Simulation summary

An O atom (neighbours Ga at 1.81 Å (which has 4 O), Zn at 1.93 Å (4 O), Zn at 1.93 Å (4 O)) in amorphous InGaZnO4 of low density (5.53 g/cm³) (defect-free, quenched sample 8, 1 eV broadening, energy scale calibrated to ZnO's measured peak) was studied in LAK with a full core hole on r²SCAN geometries (remark: not checked against measurements; a learned potential made the glass), where its O K-edge σ_abs at peak 1 of 2 equals 0.95 Mb and its O K-edge XAS intensity at the top of peak 2 of 2 (as a cross section) equals 1.15 Mb. An O atom (neighbours Ga at 1.77 Å (which has 4 O), Ga at 1.78 Å (4 O); 2.84 Å from the defect) at an O vacancy (charge +2; the missing O was bonded to 3 Ga; nearest metals Ga at 2.2 Å, Ga at 2.4 Å, Ga at 2.5 Å, Ga at 2.5 Å and Ga at 2.8 Å) in amorphous Ga-Zn-O with Ga:Zn = 5:1 (1 eV smearing, energy calibration from the experimental ZnO peak position) was studied in LAK with a full core hole on r²SCAN geometries (remark: not checked against measurements; a learned potential made the glass; includes a lasting rearrangement of the glass), where its O K-edge σ_abs at peak 1 of 5 equals 0.93 Mb, its O K-edge XAS intensity at the top of peak 2 of 5 (as a cross section) equals 1.00 Mb, its photoabsorption cross-section σ at the 3rd of 5 O K-edge peaks equals 0.45 Mb, its O K-edge absorption cross section at the 4th of 5 peaks equals 0.44 Mb and its O K-edge absorption cross section at the 5th of 5 peaks equals 0.37 Mb. Within r²SCAN with half a core hole, an O atom (neighbours Ga at 1.97 Å (which has 6 O), In at 2.12 Å (6 O), Ga at 2.16 Å (5 O), In at 2.16 Å (6 O)) in amorphous In-Ga-Zn-O (In:Ga:Zn = 1:4:1) (quenched sample no. 3, free of defects, convolved with a 1 eV broadening function, energies calibrated on the observed peak of ZnO) (remark: not checked against measurements; a learned potential made the glass) is found to have an O K-edge σ_abs at peak 1 of 3 of 1.14 Mb, an O K-edge XAS intensity at the top of peak 2 of 3 (as a cross section) of 1.02 Mb and a photoabsorption cross-section σ at the 3rd of 3 O K-edge peaks of 1.00 Mb.